{"formula": "LuPt₂Si₂", "sg": "C2/m, No. 12", "case": "ion: H, by: interstitial, directions: 1", "xc": "r2SCAN (on a learned potential's structures, which DFT didn't relax again where its forces were small, with any size correction from that potential's own relaxations)", "lowest energy barrier for long-range migration of interstitial H [eV]": 0.48}